DFT results

| formula | case | theory | remark | defect diffusivity at 100 °C in charge state +1, as log10(D in cm²/s) | defect diffusivity at 200 °C in charge state +1, as log10(D in cm²/s) | defect diffusivity at 300 °C in charge state +1, as log10(D in cm²/s) | defect diffusivity at 400 °C in charge state +1, as log10(D in cm²/s) |
|---|---|---|---|---|---|---|---|
| hydrogen interstitial (H_i) in amorphous Ga-Zn oxide with Ga:Zn = 5:1 | 174-atom sample no. 2 | HSE06 + transition-state theory with r2SCAN prefactors | a learned potential made the glass; the activation energy is too high, to judge by measurements | -12.6 | -10.5 | -9.1 | -8.3 |